| Compound | Space group | Case | Theory | Remark | Result |
|---|---|---|---|---|---|
| the reaction Al(CH3)F* → AlF* + CH3* on Mo(111) | - | - | r2SCAN+rVV10//rev-vdW-DF2 | the same calculation in rev-vdW-DF2 missed its lab check | Ea from the adsorbed reactant 0.60 eV |
| OH-covered β-Ga2O3(010) (terminal hydroxyl density 5.8 nm⁻², bridging hydroxyl density 5.8 nm⁻²) | - | Cl atom (in ClMoO2; bonded to Mo) of the adsorbed product of the step O-H* + MoO2Cl2 → O-MoO2Cl* + HCl, coverage = 0.73/nm2 | r2SCAN on r2SCAN+rVV10 geometries | the product may have lower forms | ground-state QTAIM charge of Cl -0.53 e; final-state partial charge on Cl from Bader analysis, including the charge of the core hole 0.11 e; ΔN_Bader of the adsorbate (core-hole state minus ground state, overestimates charge transfer) 0.28 |
| m-hafnia | - | In-vacancy pair (In_Hf–V_O), charge -2, spin 1/2, on the O site with 3 Hf at a mean 2.08 Å, about C1 symmetry, nucleus: Hf with 7 O at 2.05 to 2.23 Å, 3.42 Å from the atom with the most spin | PBEsol on HSE06 geometries | hardly checked against measurements for such a metal; the orbital term is left out, and may be large; the isotropic part lacks core polarization | A_iso(¹⁷⁷Hf) 23.2 MHz; axial hyperfine constant b of hafnium-177 with A∥ = a + 2b -0.78 MHz |
| periclase (magnesium oxide) | - | Au interstitial | r2SCAN with HSE06 band edges | a lower state may be missing; spin-orbit coupling matters here, and is left out; less sure for a partly filled d or f shell; an unsure finite-size correction; the host's gap may be too narrow | E(3+/2+) - E_VBM 0.83 eV; E_CBM - E(3+/2+) 5.71 eV; E(2+/1+) - E_VBM 1.13 eV; E_CBM - E(2+/1+) 5.40 eV |
| an extra Cu atom in amorphous TeO2 | - | Fermi level at mid-gap | DD-PBE0 on r2SCAN geometries | not checked against measurements; a learned potential made the glass | stable charge state q 1 e |
| indium zinc oxide (amorphous, 1 In per 3 Zn) | - | O atom (bonded to 1 In and 4 Zn at 1.96 to 2.44 Å), pristine, quenched model 2 | DFT (r2SCAN) | such values missed their lab check; a learned potential made the glass | ¹⁷O quadrupole coupling C_Q (eQV_zz/h) -1.90 MHz; electric-field-gradient (EFG) asymmetry η 0.63 |
| bare Cu(111) | - | reaction TiBr4 → TiBr3* + Br*, 0.88 nm² cell | r2SCAN+rVV10 | a structure isn't fully relaxed | atoms-in-molecules (AIM) charge of the reacting Cu atom at the transition state 0.04 e; atoms-in-molecules (AIM) charge of the reacting Ti atom at the transition state 1.60 e; atoms-in-molecules (AIM) charge of the reacting Br atom at the transition state -0.50 e |
| a rearranged form of amorphous Si3N4 with NH2 and NH, after replacing 1.7 NH2 per nm² by Br | - | 1.16 nm² cell | r2SCAN+rVV10 | from a provisional projection; one patch of a glass that a learned potential made | mean Br-Si ICOHP for added Br bonded to 1 Si -5.83 eV; mean BO(Br–Si) by ICOBI, added Br bonded to 1 Si 0.77 |
| H-covered GaN(0001), strained by −1.5% in its plane | - | reaction H* + H* → H2(g) (recombinative desorption) at two neighbouring top atoms (Ga-H and Ga-H), fractional H surface coverage 0.75, slab supercell with 1.02 nm² surface area per side | r2SCAN+rVV10 | - | d(H–H) at the TS (bond formed) 0.78 Å; TS bond length of the shorter of the two Ga–H bonds that are cleaved 2.34 Å; R(Ga-H) in the transition-state geometry, longer of the two bonds broken 2.42 Å; lower bound on the imaginary mode frequency at the first-order saddle point 431 1/cm |
| amorphous-phase In2O3 | - | In atom (bonded to 6 O; 3.58 Å from the defect) at interstitial H (charge -1; as H on metal; nearest metals In at 1.9 Å, In at 2.0 Å, In at 2.8 Å, In at 2.8 Å and In at 3.3 Å) | HSE06 on r2SCAN geometries | such values missed their lab check, which had only other elements; a learned potential made the glass; usually not the lowest form at this charge | ¹¹⁵In quadrupolar coupling constant C_Q 259 MHz |
| organosilicate glass (SiCOH) with 25% of the bridging O atoms replaced by CH2 (Si32C16O48H32 supercell) | - | one H2O molecule, at the minimum-energy site of one simulation cell, centre 2.19 Å from the closest atom of the guest-free glass, closest contact H···O = 1.96 Å | r2SCAN on r2SCAN+rVV10 geometries | not checked against measurements; the glass is a bond-switching model | gas insertion energy E_ins (w.r.t. the free gas, negative for binding) -0.35 eV |
| gas-phase electron-impact dissociative ionization e + ReOF3 → ReF3⁺ + O + 2e | - | - | ωB97M-V//ωB97X-D3(BJ) | not checked against measurements | 0 K thermochemical limit for the reaction 15.01 eV |
| amorphous mixed oxide of indium, gallium and zinc in the atomic proportions 5:1:3 | - | O atom (bonded to 4 In; 3.82 Å from the defect) at an O vacancy holding one H (charge -1; as H on metal; the missing O was bonded to 1 Ga and 2 Zn; nearest metals Zn at 2.0 Å, Zn at 2.0 Å, Ga at 2.1 Å, In at 2.6 Å and Ga at 3.3 Å) | LAK on r2SCAN geometries | such values missed their lab check; a learned potential made the glass; metals trap two of the electrons, and in HSE06 such forms are almost never as stable as charge +1 | ¹⁷O quadrupole coupling C_Q (eQV_zz/h) 0.96 MHz |
| γ-InSe | R3m | Sn on Se's site, on the 3a site with 3 In neighbours at a mean 2.65 Å | r2SCAN+rVV10 | this charge state isn't settled | Bader charge on Sn for defect charge state q = 0 0.04 e |
| coherent epitaxial Ti film on Ir(110) | - | - | r2SCAN+rVV10 | this method missed its lab check on wetting | differential formation energy per atom of monolayer 1, unstrained bulk metal reference (wetting if negative) -2.08 eV; formation energy per atom of monolayer 2 relative to the unstrained bulk metal 0.38 eV; formation energy per atom of monolayer 3 relative to the unstrained bulk metal -0.04 eV; γ(1 ML/substrate) − γ(bare substrate), with μ_metal = E_bulk -3.20 J/m^2; −E_ads per atom for the first monolayer, relative to free atoms (positive = bound) 6.95 eV; E_buried − E_overlayer per film atom, for the first monolayer under the top substrate layer -0.23 eV |
| yttrium–palladium neutral-atom pair in isolation | - | energies in the center-of-mass system, collision at zero impact parameter, lowest state found | scalar-relativistic CCSD(T) | not checked against measurements | distance of closest approach at 1 eV 1.781 Å; distance of closest approach at 3 eV 1.711 Å; distance of closest approach at 10 eV 1.567 Å; distance of closest approach at 30 eV 1.376 Å; distance of closest approach at 100 eV 1.132 Å; distance of closest approach at 300 eV 0.911 Å |
| an isolated pair of neutral Br and Xe atoms | - | lowest electronic state found, head-on collision, by centre-of-mass energy | scalar-relativistic Hartree-Fock | not checked against measurements | distance of closest approach at 1 eV 2.697 Å; distance of closest approach at 3 eV 2.327 Å; distance of closest approach at 10 eV 1.941 Å; distance of closest approach at 30 eV 1.594 Å; distance of closest approach at 100 eV 1.246 Å; distance of closest approach at 300 eV 0.950 Å |
| SiCl4 adsorbed on the N-precovered (7.3 nm⁻²), Si-terminated (112) surface of tetragonal MoSi2 | - | 1.24 nm² of surface per periodic cell | r2SCAN+rVV10//rev-vdW-DF2 | the same calculation in rev-vdW-DF2 missed its lab check on clean surfaces; the surface itself rearranges; the layer has a lower arrangement that the search missed; may include a further rebuilding of the surface | energy of adsorption (negative = exothermic) -0.56 eV; change in adsorption energy relative to the clean surface (positive = weaker binding) -0.14 eV |
| cubic boron arsenide | - | P dopant on a B site, defect charge +1, spin moment 1 μB, phonon-electron scattering not included | r2SCAN + T-matrix and Boltzmann transport | this method missed its lab check on dopants that give free carriers; leaves out scattering by the defect's spin or reorientation; rough, as it's largely extrapolated to long waves; rough, as its electronic state depends on the k-points | phononic thermal conductivity at room temperature with 1 × 10²¹ defects per cubic centimetre 29.7 W/(m·K) |
| electron-impact cracking of RuF(CO)2 gas to RuF(CO)⁺ + CO + 2e⁻ | - | - | ωB97M-V//ωB97X-D3(BJ) | not checked against measurements; unsure, as CCSD(T) disagrees; a ground state's spin is unsure | 0 K thermochemical limit for the reaction 10.63 eV |
| underdense amorphous InGaZnO4 of density 5.24 g/cm³ | - | O atom (bonded to 1 In, 1 Ga and 1 Zn; 2.79 Å from the defect) at interstitial H (charge -1; as H on metal; nearest metals In at 1.8 Å, In at 2.9 Å, Zn at 3.3 Å, In at 3.4 Å and Zn at 3.5 Å) | LAK on r2SCAN geometries | such values missed their lab check; a learned potential made the glass; usually not the lowest form at this charge | ¹⁷O quadrupole coupling C_Q (eQV_zz/h) 5.79 MHz |
| the product complex of the gas-phase abstraction Ni(tmeda)Cl2 + H → Ni(tmeda)Cl + HCl | - | doublet; tmeda: tetramethylethylenediamine | PW6B95-D3(BJ)//ωB97X-D3(BJ) | not checked against measurements | enthalpy relative to the separated reactants at 298 K -127.4 kJ/mol |
| initially bare wurtzite ZnO(10-10) after substitution of 3.0 O/nm² by S | - | reaction O(surface) + 1/2 S2(g) → S(surface) + 1/2 O2(g), simulation cell with a 1.34 nm² cross-section parallel to the surface | rev-vdW-DF2//r2SCAN+rVV10 | not checked against measurements | mean differential reaction energy over the range from zero to this coverage 0.52 eV |
| amorphous In-Ga-Zn oxide (In:Ga:Zn = 5:1:6) | - | O atom (bonded to 3 In and 1 Zn; 3.36 Å from the defect) at an O vacancy (charge +2; the missing O was bonded to 1 In and 3 Zn; nearest metals Zn at 2.0 Å, In at 2.3 Å, Zn at 2.4 Å, Zn at 2.5 Å and In at 3.6 Å) | LAK on r2SCAN geometries | such values missed their lab check; a learned potential made the glass; the sign means little, as η is near 1 | ¹⁷O quadrupole coupling C_Q (eQV_zz/h) 2.45 MHz |